| Crystal | Space group | Case | Method | Result |
|---|---|---|---|---|
| orthorhombic O4TiV | No. 26 | - | PBE | maximum distance from O to its first-shell neighbors 1.967 Å |
| Ca2Mg2OF6 | Pmmn | +1% biaxial strain in the (001) plane | PBEsol | maximum distance from O to its first-shell neighbors 2.250 Å; (001) out-of-plane strain -0.678 % |